DFT results

The removal of one surface atom as SiBr3(g) on clean p(2×2)-reconstructed Si(100) surface with asymmetric (buckled) dimers after uptake of 10.2 Br atoms/nm² (1.18 nm² cell) was studied in HSE06//r2SCAN+rVV10 (remark: not checked against measurements; a rebuilt layer, which a real surface needn't reach; an upper bound), where its energy cost of removal at the easiest site found, with any ligands abstracted from the surface equals 1.84 eV.